{"compound": "HgHfS2", "space_group": "R3m", "method": "r²SCAN+rVV10", "n(Hg 5d) per atom summed over filled states": 10, "centroid of the occupied Hg 5d PDOS (E_VBM = 0) [eV]": -5.07, "n(Hf 5d) per atom summed over filled states": 2.6, "n(S 3p) per atom summed over filled states": 4.6, "centroid of the occupied S 3p PDOS (E_VBM = 0) [eV]": -3.56}
{"compound": "ZrAg3Br8", "space_group": "R-3m", "method": "r²SCAN+rVV10", "n(Ag 4d) per atom summed over filled states": 9.8, "Ag 4d-band center vs. EF (occupied states) [eV]": -2.65, "n(Zr 4d) per atom summed over filled states": 2.5, "n(Br 4p) per atom summed over filled states": 5.4, "Br 4p-band center vs. EF (occupied states) [eV]": -2.53}
{"compound": "Rh5Sr2Si4", "space_group": "Fmmm", "method": "DFT-r2SCAN", "n(Rh 4d) per atom summed over filled states": 8.5, "Rh 4d-band center vs. EF (occupied states) [eV]": -3.16, "n(Si 3p) per atom summed over filled states": 2.8, "Si 3p-band center vs. EF (occupied states) [eV]": -3.94}
{"compound": "HgCu3Rb4F12", "space_group": "Im-3m", "method": "r²SCAN+U", "n(Rb 4p) per atom summed over filled states": 6.0, "centroid of the occupied Rb 4p PDOS (E_VBM = 0) [eV]": -8.96, "n(Cu 3d) per atom summed over filled states": 9.1, "centroid of the occupied Cu 3d PDOS (E_VBM = 0) [eV]": -3.85, "n(Hg 5d) per atom summed over filled states": 9.9, "centroid of the occupied Hg 5d PDOS (E_VBM = 0) [eV]": -5.83}
{"compound": "HfCdCsF7", "space_group": "Cmcm", "method": "DFT-r2SCAN", "n(Cs 5p) per atom summed over filled states": 6.0, "centroid of the occupied Cs 5p PDOS (E_VBM = 0) [eV]": -4.18, "n(Cd 4d) per atom summed over filled states": 10, "centroid of the occupied Cd 4d PDOS (E_VBM = 0) [eV]": -4.66, "n(Hf 5d) per atom summed over filled states": 1.4, "centroid of the occupied Hf 5d PDOS (E_VBM = 0) [eV]": -2.88}
{"compound": "Au4ZnGa", "space_group": "Cmc21", "method": "DFT-r2SCAN", "n(Ga 4p) per atom summed over filled states": 2.4, "Ga 4p-band center vs. EF (occupied states) [eV]": -4.06}
{"compound": "Ga5WTi6", "space_group": "C2/m", "method": "DFT-r2SCAN", "n(Ga 4p) per atom summed over filled states": 2.5, "Ga 4p-band center vs. EF (occupied states) [eV]": -3.07}
{"compound": "PtBa2", "space_group": "R-3m", "method": "r²SCAN+rVV10", "n(Ba 5p) per atom summed over filled states": 6.0, "Ba 5p-band center vs. EF (occupied states) [eV]": -14.14, "n(Pt 5d) per atom summed over filled states": 9.5, "Pt 5d-band center vs. EF (occupied states) [eV]": -2.98}
{"compound": "C17H16HgO2S2", "space_group": "P21", "method": "r²SCAN+rVV10", "n(Hg 5d) per atom summed over filled states": 9.8, "centroid of the occupied Hg 5d PDOS (E_VBM = 0) [eV]": -5.76, "n(H 1s) per atom summed over filled states": 0.7, "centroid of the occupied H 1s PDOS (E_VBM = 0) [eV]": -5.78, "n(C 2p) per atom summed over filled states": 2.8, "centroid of the occupied C 2p PDOS (E_VBM = 0) [eV]": -4.90}
{"compound": "GaSeBr", "space_group": "Pmn21", "method": "r²SCAN+rVV10", "n(Ga 4s) per atom summed over filled states": 1.0, "centroid of the occupied Ga 4s PDOS (E_VBM = 0) [eV]": -6.92, "n(Ga 4p) per atom summed over filled states": 1.7, "n(Se 4p) per atom summed over filled states": 4.3, "centroid of the occupied Se 4p PDOS (E_VBM = 0) [eV]": -2.48, "n(Br 4p) per atom summed over filled states": 5.3}
{"compound": "MnNiO2F2", "space_group": "P2/c", "method": "r²SCAN+U", "n(F 2p) per atom summed over filled states": 5.7, "centroid of the occupied F 2p PDOS (E_VBM = 0) [eV]": -4.44}
{"compound": "BaNdCo2O5", "space_group": "P4/mmm", "method": "r²SCAN+U", "n(Ba 5p) per atom summed over filled states": 5.9, "Ba 5p-band center vs. EF (occupied states) [eV]": -11.24, "n(Nd 5d) per atom summed over filled states": 1.3, "Nd 5d-band center vs. EF (occupied states) [eV]": -3.40, "n(Co 3d) per atom summed over filled states": 7.1, "Co 3d-band center vs. EF (occupied states) [eV]": -3.27}
{"compound": "Bi2SnS4", "space_group": "Pnma", "method": "r²SCAN+rVV10", "n(Bi 6s) per atom summed over filled states": 2.0, "centroid of the occupied Bi 6s PDOS (E_VBM = 0) [eV]": -10.37, "n(Bi 6p) per atom summed over filled states": 2.2, "n(Sn 5s) per atom summed over filled states": 1.9, "centroid of the occupied Sn 5s PDOS (E_VBM = 0) [eV]": -5.28, "n(Sn 5p) per atom summed over filled states": 1.7}
{"compound": "Sn2PaTl3S6", "space_group": "C2/m", "method": "r²SCAN+rVV10", "n(Tl 6s) per atom summed over filled states": 1.9, "centroid of the occupied Tl 6s PDOS (E_VBM = 0) [eV]": -4.47, "n(Tl 6p) per atom summed over filled states": 0.9, "n(Pa 6d) per atom summed over filled states": 2.8, "n(Pa 5f) per atom summed over filled states": 1.6, "centroid of the occupied Pa 5f PDOS (E_VBM = 0) [eV]": -1.58}
{"compound": "La5Si2Te2", "space_group": "Cmce", "method": "r²SCAN+rVV10", "n(La 5d) per atom summed over filled states": 2.2, "La 5d-band center vs. EF (occupied states) [eV]": -2.03, "n(La 4f) per atom summed over filled states": 0.1, "La 4f-band center vs. EF (occupied states) [eV]": -1.79, "n(Si 3p) per atom summed over filled states": 2.8, "Si 3p-band center vs. EF (occupied states) [eV]": -2.06}
{"compound": "HgMgSe2", "space_group": "R3m", "method": "r²SCAN+rVV10", "n(Hg 5d) per atom summed over filled states": 10, "centroid of the occupied Hg 5d PDOS (E_VBM = 0) [eV]": -6.37, "n(Se 4p) per atom summed over filled states": 5.2, "centroid of the occupied Se 4p PDOS (E_VBM = 0) [eV]": -2.23}
{"compound": "PtPd9Nb2", "space_group": "P4/mmm", "method": "DFT-r2SCAN", "n(Nb 4d) per atom summed over filled states": 3.9, "Nb 4d-band center vs. EF (occupied states) [eV]": -3.55, "n(Pd 4d) per atom summed over filled states": 9.2, "Pd 4d-band center vs. EF (occupied states) [eV]": -3.47, "n(Pt 5d) per atom summed over filled states": 9.1, "Pt 5d-band center vs. EF (occupied states) [eV]": -2.39}
{"compound": "Rh3InLi4O8", "space_group": "R-3m", "method": "DFT-r2SCAN", "n(O 2p) per atom summed over filled states": 5.0, "centroid of the occupied O 2p PDOS (E_VBM = 0) [eV]": -4.19}
{"compound": "WNiO4", "space_group": "P2/c", "method": "r²SCAN+U", "n(Ni 3d) per atom summed over filled states": 8.2, "centroid of the occupied Ni 3d PDOS (E_VBM = 0) [eV]": -2.34, "n(W 5d) per atom summed over filled states": 3.0, "centroid of the occupied W 5d PDOS (E_VBM = 0) [eV]": -4.37, "n(O 2p) per atom summed over filled states": 4.9, "centroid of the occupied O 2p PDOS (E_VBM = 0) [eV]": -2.90}
{"compound": "Hf2MnSr3O9", "space_group": "P-3m1", "method": "r²SCAN+U", "n(Mn 3d) per atom summed over filled states": 4.7, "centroid of the occupied Mn 3d PDOS (E_VBM = 0) [eV]": -3.83, "n(Hf 5d) per atom summed over filled states": 1.8, "centroid of the occupied Hf 5d PDOS (E_VBM = 0) [eV]": -3.19, "n(O 2p) per atom summed over filled states": 5.1, "centroid of the occupied O 2p PDOS (E_VBM = 0) [eV]": -2.12}
{"compound": "BiLiGe2O6", "space_group": "C2/c", "method": "DFT-r2SCAN", "n(Ge 4p) per atom summed over filled states": 1.0, "centroid of the occupied Ge 4p PDOS (E_VBM = 0) [eV]": -4.65, "n(O 2p) per atom summed over filled states": 5.1, "centroid of the occupied O 2p PDOS (E_VBM = 0) [eV]": -2.93}
{"compound": "C4H12Br4CuN2", "space_group": "C2/c", "method": "r²SCAN+rVV10", "n(N 2p) per atom summed over filled states": 3.3, "centroid of the occupied N 2p PDOS (E_VBM = 0) [eV]": -8.03, "n(H 1s) per atom summed over filled states": 0.6, "centroid of the occupied H 1s PDOS (E_VBM = 0) [eV]": -6.27, "n(Cu 3d) per atom summed over filled states": 9.4, "centroid of the occupied Cu 3d PDOS (E_VBM = 0) [eV]": -1.96}
{"compound": "PtNi8", "space_group": "I4/mmm", "method": "DFT-r2SCAN", "n(Ni 3d) per atom summed over filled states": 8.8, "Ni 3d-band center vs. EF (occupied states) [eV]": -2.34, "n(Pt 5d) per atom summed over filled states": 9.1, "Pt 5d-band center vs. EF (occupied states) [eV]": -4.14}
{"compound": "NpTl2NaCl6", "space_group": "C2/m", "method": "r²SCAN+U", "n(Cl 3p) per atom summed over filled states": 5.5, "centroid of the occupied Cl 3p PDOS (E_VBM = 0) [eV]": -3.19}
{"compound": "Ti3La2O9", "space_group": "P63/m", "method": "DFT-r2SCAN", "n(La 5d) per atom summed over filled states": 1.1, "centroid of the occupied La 5d PDOS (E_VBM = 0) [eV]": -2.22, "n(La 4f) per atom summed over filled states": 0.2, "centroid of the occupied La 4f PDOS (E_VBM = 0) [eV]": -1.29, "n(Ti 3d) per atom summed over filled states": 2.1, "centroid of the occupied Ti 3d PDOS (E_VBM = 0) [eV]": -2.53}
{"compound": "CaKRb3Cl6", "space_group": "R-3c", "method": "r²SCAN+rVV10", "n(Rb 4p) per atom summed over filled states": 6.0, "centroid of the occupied Rb 4p PDOS (E_VBM = 0) [eV]": -8.23, "n(K 3p) per atom summed over filled states": 6.0, "centroid of the occupied K 3p PDOS (E_VBM = 0) [eV]": -11.04, "n(Cl 3p) per atom summed over filled states": 5.8, "centroid of the occupied Cl 3p PDOS (E_VBM = 0) [eV]": -0.67}
{"compound": "C4N2S2BrCl", "space_group": "Pnma", "method": "r²SCAN+rVV10", "n(C 2p) per atom summed over filled states": 2.4, "centroid of the occupied C 2p PDOS (E_VBM = 0) [eV]": -6.14, "n(N 2p) per atom summed over filled states": 3.5, "centroid of the occupied N 2p PDOS (E_VBM = 0) [eV]": -4.33, "n(S 3p) per atom summed over filled states": 3.6, "centroid of the occupied S 3p PDOS (E_VBM = 0) [eV]": -4.31}
{"compound": "CoMnScP2", "space_group": "I-4m2", "method": "DFT-r2SCAN", "n(Sc 3d) per atom summed over filled states": 2.0, "Sc 3d-band center vs. EF (occupied states) [eV]": -2.81, "n(Mn 3d) per atom summed over filled states": 6.2, "Mn 3d-band center vs. EF (occupied states) [eV]": -2.01, "n(Co 3d) per atom summed over filled states": 8.0, "Co 3d-band center vs. EF (occupied states) [eV]": -2.46}
{"compound": "AlTi8Ge2", "space_group": "C2/m", "method": "DFT-r2SCAN", "n(Ge 4p) per atom summed over filled states": 3.3, "Ge 4p-band center vs. EF (occupied states) [eV]": -3.19}
{"compound": "In2Ba3Sb4", "space_group": "C2/m", "method": "r²SCAN+rVV10", "n(Ba 5p) per atom summed over filled states": 6.0, "Ba 5p-band center vs. EF (occupied states) [eV]": -13.88, "n(In 5s) per atom summed over filled states": 1.2, "In 5s-band center vs. EF (occupied states) [eV]": -6.10, "n(In 5p) per atom summed over filled states": 1.9, "n(Sb 5s) per atom summed over filled states": 1.7}
{"compound": "C12H5Cl5", "space_group": "P-1", "method": "r²SCAN+rVV10", "n(C 2p) per atom summed over filled states": 3.0, "n(H 1s) per atom summed over filled states": 0.7, "centroid of the occupied H 1s PDOS (E_VBM = 0) [eV]": -5.64, "n(Cl 3p) per atom summed over filled states": 5.1, "centroid of the occupied Cl 3p PDOS (E_VBM = 0) [eV]": -3.11}
{"compound": "parkerite (Bi2Ni3S2)", "method": "DFT-r2SCAN", "n(Ni 3d) per atom summed over filled states": 8.8, "Ni 3d-band center vs. EF (occupied states) [eV]": -2.28, "n(Bi 6s) per atom summed over filled states": 1.9, "Bi 6s-band center vs. EF (occupied states) [eV]": -11.46, "n(Bi 6p) per atom summed over filled states": 3.1, "Bi 6p-band center vs. EF (occupied states) [eV]": -3.74}